{"compound": "Si", "system": "Oᵢ–As_Si center, charge state +1", "method": "r2SCAN meta-GGA", "remark": "such values missed their lab check; one k-point can split like atoms by about 0.3 eV; the frozen core may make Si's shifts 10 to 20% too large", "initial-state Si 2p BE shift vs. pristine bulk (one atom, 1.4 Å from defect center) [eV]": 1.11, "initial-state Si 2p BE shift vs. pristine bulk (one atom, 2.8 Å from defect center) [eV]": 0.87, "initial-state Si 2p core-level binding-energy shift relative to the perfect crystal (single atom 2.9 Å from the defect center, lower value of the 2 inequivalent sites at that distance) [eV]": 0.56, "Si 2p BE shift vs. defect-free bulk in the initial-state approximation (single atom 2.9 Å from the defect centre, higher-valued of 2 environments at this distance) [eV]": 0.86, "mean initial-state Si 2p binding energy shift of 2 atoms at 3.3 Å from the defect centre, relative to the pristine crystal [eV]": 0.18, "silicon 2p initial-state chemical shift in binding energy, referenced to the perfect lattice and averaged over the 2 atoms in the lower-valued of 2 distinct sets lying 3.6 Å from the centre of the defect [eV]": 0.37}
{"compound": "low quartz (O₂Si)", "system": "Bᵢ defect, charge state +3", "method": "r2SCAN meta-GGA", "remark": "such values missed their lab check; the frozen core may make Si's shifts 10 to 20% too large", "mean initial-state Si 2p binding energy shift of 2 atoms at 2.4 Å from the defect centre, relative to the pristine crystal [eV]": 4.21, "initial-state Si 2p core-level binding-energy shift relative to the perfect crystal (single atom 3.0 Å from the defect center, lower value of the 2 inequivalent sites at that distance) [eV]": 3.11, "Si 2p BE shift vs. defect-free bulk in the initial-state approximation (single atom 3.0 Å from the defect centre, higher-valued of 2 environments at this distance) [eV]": 3.17, "initial-state Si 2p core-level binding-energy shift relative to the perfect crystal (single atom 3.1 Å from the defect center, lower value of the 2 inequivalent sites at that distance) [eV]": 3.20, "Si 2p BE shift vs. defect-free bulk in the initial-state approximation (single atom 3.1 Å from the defect centre, higher-valued of 2 environments at this distance) [eV]": 3.26}
{"compound": "beta-N₄Si₃", "system": "v_N–Si_N center, charge state 0, on the N site with 3 Si neighbors at 1.73 Å and the N site with 3 Si neighbors at 1.73–1.74 Å", "method": "r2SCAN meta-GGA", "remark": "such values missed their lab check; the frozen core may make Si's shifts 10 to 20% too large", "initial-state Si 2p BE shift vs. pristine bulk (one atom, 1.0 Å from defect center) [eV]": -3.15, "initial-state Si 2p BE shift vs. pristine bulk (one atom, 1.5 Å from defect center) [eV]": -0.80, "initial-state Si 2p BE shift vs. pristine bulk (one atom, 2.0 Å from defect center) [eV]": 0.05, "initial-state Si 2p BE shift vs. pristine bulk (one atom, 2.8 Å from defect center) [eV]": -0.25, "mean initial-state Si 2p binding energy shift of 2 atoms at 3.0 Å from the defect centre, relative to the pristine crystal [eV]": -0.57}